Calculated properties

At the rev-vdW-DF2 level, an ordered monolayer of the carboxylic acid C7HF5O2 (R-COOH → RCOO* + ½ H2, R = pentafluorophenyl) on bare Ir(111) surface (grafting density 3.14 molecules/nm², 2 per simulation cell) shows an average number of bonds anchoring the adsorbate to the surface of 2 per molecule and an avg. bond length, adsorbate O to substrate Ir of 2.10 Å. According to DFT-HSE06, the complex formed by a Ge substitutional and a C interstitial in cubic diamond (C) (charge +1, spin 1/2, about C1 symmetry, nucleus: C with 4 C at 1.52 to 1.56 Å, 2.28 Å from the atom with the most spin) has a ¹³C Fermi contact term a of 25.6 MHz, a b(¹³C) (where A∥ = a + 2b) of 2.93 MHz, an atomic spin population (Voronoi partitioning) of 0.022 electrons, a s-projected spin magnetization within the atom's PAW sphere of 0.004 electrons and a p-projected spin magnetization within the atom's PAW sphere of 0.012 electrons. At the level of a mean-field microkinetic model on RPBE//rev-vdW-DF2 (worse than guessing on published processes), thermal ALD of TiSi on Si-terminated TiSi(210) (axes b < c < a) from TiCpCl3, then SiH3Cl (doses: 10 Pa for 2 s then 100 Pa for 10 s, with 5 s purges) (remark: this model missed its lab check; the model has no sink for the precursor's carbon, so any that stays limits growth; some by-products' volatility is assumed; no growth of TiSi, with solid SiC favoured; that may be false, as this functional puts deposition too far uphill) shows a net Si gain per ALD cycle at a substrate temperature of 300 °C of 0.0079 atoms/nm² and a net Ti gain per ALD cycle at a substrate temperature of 300 °C of 0.00 atoms/nm². According to DFT-r2SCAN, interstitially incorporated H close to where the SiO$_2$ film meets the 4H-SiC(11-20) substrate (d = 6.8 Å into 4H-SiC (interface 1), q = +1: 1 C + 1 Si bonded, q = -1: 4 Si bonded) (remark: one site in one model; a metastable level in HSE06; its depth differs with its charge; the same calculation in HSE06 missed its lab check) has a thermodynamic transition level ε(0/-1) relative to the 4H-SiC valence band maximum of 0.85 eV. At the rev-vdW-DF2 level, Cl loss from adsorbed NiCl$_2$ to give NiCl* and Cl* on the Ni/Si termination of NiSi(111) after preadsorption of 3.5 N(CH$_3$)$_2$/nm² (cell cross-section 1.16 nm^2) (remark: this method missed its lab check on clean surfaces' barriers; the layer rearranges into a higher form than its reference, and a lower one may exist) shows an activation barrier for the back reaction starting from separately adsorbed products of 1.27 eV, a TS energy vs. gas-phase reactant of -2.90 eV and a transition-state destabilisation relative to the clean surface, both energies referenced to the gas (positive = less stable) of 1.04 eV. According to HSE06 (relaxed in HSE06) + transition-state theory with r2SCAN prefactors, a single F-for-O substitution in an amorphous oxide with cation composition In:Ga:Zn = 10:1:1 (site-averaged value) (remark: a learned potential made the glass; not checked against measurements; a lower hop is often missed; one hop doesn't show how mobile it is) has a decimal logarithm of the per-second rate for F hopping to another site over the lowest barrier, charge +1, at 100 °C of -9.9, a decimal logarithm of the per-second rate for F hopping to another site over the lowest barrier, charge +1, at 250 °C of -3.2 and a decimal logarithm of the per-second rate for F hopping to another site over the lowest barrier, charge +1, at 400 °C of 0.5. At the r2SCAN ΔSCF on r2SCAN+rVV10 geometries level, an O atom (in CO; bonded to C) of reacted Mo(CO)6 (split into C5MoO5 (on Ge and Si) and CO (on Si)) on p(2×2) asymmetric-dimer phase of clean Si$_{0.5}$Ge$_{0.5}$(100) (at a coverage of 0.82/nm²) (remark: its lab check passed, but had no case like this; one random arrangement of the alloy; other products may be lower; less sure, as electrons probably drifted into a level that the hole pulls down) shows an O 1s binding energy (referenced to the vacuum level of the adsorbate-free surface, calibrated to one measured line) of 538.31 eV. According to a mean-field microkinetic model on optB88-vdW//rev-vdW-DF2 (worse than guessing on published processes), thermal ALD of Rh on Rh(111) from Rh(EtCp)(chd), then O3, then H2 (doses: 10 Pa for 2 s then 100 Pa for 10 s then 100 Pa for 10 s, with 5 s purges, chd: 1,3-cyclohexadiene) (remark: this model missed its lab check; the model has no sink for the precursor's carbon, so any that stays limits growth; no growth of Rh; that may be false, as this functional puts deposition too far uphill; not yet steady) has a net Rh gain per ALD cycle at a substrate temperature of 100 °C of 0.054 atoms/nm². At the HSE06 at r2SCAN's lattice level, the complex formed by Zn-site Cu and Li in an interstitial position in B4 ZnO (charge 0, Cs symmetry, local vibrational mode: the highest of 7, mostly of atoms other than the defect's Li) (remark: its lab check passed, but had no case like this) shows a harmonic wavenumber ν̃ of 674 cm-1. At the LC-ωPBE-D3(BJ)/SMD//B3LYP-D4 level, Al-O bond breaking by HF(aq) plus H$_3$O⁺(aq) in Al$_2$O$_3$ modeled as an Al(OH)F(H$_2$O)-OAl(OH)$_2$(H$_2$O) cluster (extra explicit H2O: 3, etchant: 1 mol/L, preassociated, pathway: metal binds incoming ligand first) (remark: this method missed its lab check; the metal has fewer neighbors than in many solids, so may react far more easily than its film; the metal may hold too few waters; ωB97M-V's barriers on metals are below measured ones; forms with a further bridge, which can be much lower, were left out) shows a largest free energy barrier at 25 °C measured from the reactants or any preceding minimum of 35.5 kJ/mol and a log10 k (Eyring, per bond, k in s⁻¹, 25 °C, 1 M preassociated etchant) of 6.6. According to DFT-r2SCAN, vacancy-assisted Nb migration in NiAl [#221] (replacing nickel, with a nickel-site vacancy as its partner) (remark: not checked against measurements; an upper bound; activation energies built on it missed their lab check) has a migration barrier in all three dimensions of 2.83 eV and a highest saddle-point energy for solute jumps, relative to the most stable solute–vacancy pair of 1.53 eV. At the r2SCAN on HSE06 geometries level, the complex formed by Y-site Ca and Y-site Hf in cubic Y$_2$O$_3$ (charge +1, spin 1/2, on the Y site with 6 O at a mean 2.28 Å and the Y site with 6 O at a mean 2.28 Å, about C1 symmetry, nucleus: Ca with 6 O at 2.34 to 2.51 Å, part of the defect, 2.51 Å from the atom with the most spin) (remark: the isotropic part lacks core polarization) shows an A$_{iso}$(⁴³Ca) of 1.10 MHz and an anisotropic ⁴³Ca hyperfine constant b (A∥ = a + 2b) of -0.41 MHz. According to DFT-PBEsol, the band of the bend of OH bonded to Al and Hf (the higher in wavenumber of 2 such; one mode per cell) at the reacting site after the step O-H* + AlMe3 → O-AlMe2* + CH4 on hydroxylated m-HfO$_2$(-111) surface (OH coverage: 2.3 nm⁻² terminal, 2.3 nm⁻² bridging) (supercell cross-section 1.3 nm²) (remark: such values missed their lab check in r2SCAN+rVV10; the product may have lower forms) has a band position (harmonic approximation) of 925 cm-1. At the r2SCAN ΔSCF on HSE06 geometries level, a Ga atom (bonded to 1 H at 1.92 Å and 4 N at 1.96 to 2.02 Å; bonded to the added H; 5.8 Å into the Al0.25Ga0.75N from the interface at the metal face (0001) of Al0.25Ga0.75N) at interstitial H (charge -1; 5.1 Å into the Al0.25Ga0.75N from the interface at the metal face (0001) of Al0.25Ga0.75N) in a stack of Si$_3$N$_4$ on polar-face Al$_{0.25}$Ga$_{0.75}$N (remark: atoms' shifts narrowly missed their lab check; one small model of the interface) shows a Ga 2p binding energy shift with respect to the same atom without the defect of -0.66 eV. At the DFT-r2SCAN level, Mg on Ga's site next to a vacancy of Ga in wurtzite GaN [P63mc] (net spin 2 μB at charge -2 and 1 μB at charge -3) (remark: the pair isn't bound at some charges; this method missed its lab check) shows a (3-/2-) thermodynamic transition level above the valence band edge of 1.69 eV and a (3-/2-) thermodynamic transition level below the conduction band edge of 0.67 eV. According to r2SCAN+rVV10, initially bare anatase TiO2(001), after adsorbing 3.1 HCl per nm² (1.28 nm² cell) (remark: a rebuilt layer, which a real surface needn't reach; the starting surface has a lower form) has a mean atoms-in-molecules (AIM) charge by Bader partitioning for added H with O coordination number 1 of 0.63 e and a d(H-O), mean for added H bonded to 1 O of 0.979 Å.